Compound & Case & Functional & Volumetric strain [%] \\
\hline
xenotime-type lutetium phosphate & at 10 GPa & PBEsol & -5.426 \\